First-principles data

When HfCrNaTe4 [Cm] is calculated with PBEsol+DMFT, the largest persistent d-electron local moment in the paramagnet is 3.442 μ_B and the maximum short-time (τ = 0) d-shell moment is 3.638 μ_B.
When Cu2NiCo [P-6m2] is calculated with SevenNet-l3i5 (machine-learned potential), the elastic stiffness constant C44 is 44.78 GPa, the Poisson's ratio (Voigt–Reuss–Hill average) is 0.356, the longitudinal sound velocity vl (polycrystalline) is 5.484 km s⁻¹, the polycrystalline transverse sound velocity is 2.592 km s⁻¹ and the Debye temperature (elastic) is 386.0 K.
We ran r2SCAN meta-GGA on Fe2Te3O12 [P21/c] (remark: not the ground state) and found that its largest local spin magnetic moment μ_spin is 4.062 μ_B.
When LiGdMg2 [I4/mmm] is calculated with PET-OMat-S (machine-learned potential) (remark: doubtful), the Debye temperature (elastic) is 188.8 K.
When BiZrLu [P4/nmm] is calculated with HSE06 hybrid DFT, the calculated electronic band gap is 0.00 eV.
When Co4NbTa [P-3m1] is calculated with r2SCAN meta-GGA, the crystal density is 10.88 g/cm^3, the mean NN distance is 2.504 Å, the a is 4.785 Å, the cell parameter along the c axis is 7.846 Å and the average of the 16 shortest interatomic distances from the Nb site is 2.842 Å.
We ran HSE06 hybrid DFT on Ga6InP3As4 [R3m] and found that its calculated electronic band gap is 1.53 eV.
We ran WC on Sn2InAu2Ag [P-4m2] and found that its average DOS within approximately ±0.2 eV of the Fermi level is 0.336 states/eV per atom.
We ran r2SCAN meta-GGA on nickel digermanide (NiGe2) [Cmce] (+1.5% shear strain between [100] and [010]) and found that its mean NN distance is 2.476 Å, its distance from germanium to the closest atom in its first coordination shell is 2.473 Å and its largest Ge–ligand distance in the first coordination shell is 3.062 Å.
When AlGa5N2As4 [Cm] is calculated with PET-OMAD-S (machine-learned potential), the volume is 18.3 A^3/atom.
We ran DFT-LDA on Pd2CuGa [P4/mmm] (+1.6% biaxial strain in the (001) plane, other dimensions held) and found that its average DOS within approximately ±0.2 eV of the Fermi level is 0.194 states/eV per atom and its average Fermi velocity is 5.963 10⁵ m/s.
When InF3 (R-3c) is measured, the band gap is 8.2 eV. When indium trifluoride (InF3) [R-3c] is calculated with PBE0@PBE, the calculated electronic band gap is 7.11 eV.
When HgCd2S2Se [Imm2] is calculated with r2SCAN meta-GGA, the CBM effective mass is 0.08 m_0.
We ran r2SCAN meta-GGA on In5GaP3Sb3 [Pmm2] and found that its volume is 29.2 A^3/atom.
We ran HSE06 hybrid DFT on YSF [P4/nmm] (on the lattice of NdSF) and found that its calculated Eg^dir is 2.451 eV and its median of the optical transition energies is 6.844 eV.
We ran r2SCAN meta-GGA on Zn4Hg4SeSTe6 [P1] (+3.6% biaxial strain in the (001) plane, other dimensions held) and found that its E_strained − E_unstrained is 24.16 meV/atom and its ⟨σ∥⟩ (tension positive) is 3.343 GPa.
We ran r2SCAN+rVV10 on Mg5BeNiSe8 [Immm] and found that its volume is 20.1 A^3/atom.
We ran DFT (PBEsol) on Hg2Ge2SeS [Fmm2] (remark: doubtful) and found that its cell parameter along the c axis is 14.55 Å.
When V4Co3SrO12 [Im-3] is calculated with PET-OMat-S (machine-learned potential), the wavenumber of the lowest-lying optical phonon at the Brillouin zone centre (negative if imaginary) is -285.6 cm⁻¹.
When C6H3Cl3 [C2/c] (-2.4% biaxial strain in the (001) plane, other dimensions held) is calculated with PBEsol+D3(BJ), the mh* (harmonic average over directions) is 1.991 m_0.
When Bi5AlY4 [I4/m] is calculated with PET-OMAD-S (machine-learned potential), the VRH shear modulus G is 26.19 GPa, the Young's modulus (Voigt–Reuss–Hill average) is 67.74 GPa, the elastic stiffness constant C11 is 108.8 GPa, the elastic stiffness constant C12 is 30.25 GPa, the elastic stiffness constant C13 is 18.75 GPa and the elastic stiffness constant C33 is 139.1 GPa.
We ran EAM (force field) on AgAu8 [I4/mmm] (+0.5% uniaxial strain along [110]) and found that its volume is 17.2 A^3/atom.
We ran r2SCAN meta-GGA on In2Au2Al3Sb7 [R3m] (on the lattice of In2Ga2Al3Sb7) and found that its average DOS within approximately ±0.4 eV of the Fermi level is 0.275 states/eV per atom.
We ran DFT (PBEsol) on Zr2N2O [C2/m] (+3% biaxial strain in the (100) plane, other dimensions held) and found that its calculated Eg^dir is 1.927 eV.
When V2OH2F2 [C2/c] (+3.6% shear strain between [010] and [001]) is calculated with r2SCAN meta-GGA, the magnetic moment is 0.57 Bohr magnetons per atom.
When Nb3WC2N2 [P3m1] is calculated with vdW-DF3-opt2, the average DOS within approximately ±0.2 eV of the Fermi level is 0.279 states/eV per atom.
We ran DFT-LDA on Zn4NiPt5 [P4/mmm] and found that its average DOS within approximately ±0.2 eV of the Fermi level is 0.585 states/eV per atom, its spin polarization near the Fermi level is -31.63 % and its largest local spin magnetic moment μ_spin is 0.495 μ_B.
When AlGa5P5As [P3m1] is calculated with HSE06 hybrid DFT, the calculated electronic band gap is 1.86 eV.
We ran OFR2 on lead ferrotantalate (Pb2FeTaO6) [P4/mmm] (-1.2% biaxial strain in the (110) plane) (remark: not the ground state) and found that its calculated electronic band gap is 0.00 eV.
We ran MACE-MPA-0+D3(BJ) (machine-learned potential) on H3PS4 [Cm] and found that its volume is 19.3 A^3/atom.
We ran GAM on B6P3BiSb2 [P3m1] and found that its enthalpy of formation is 0.40 eV atom⁻¹.
When GaNbZrC [P3m1] is calculated with vdW-DF-cx, the average DOS within approximately ±0.4 eV of the Fermi level is 0.360 states/eV per atom.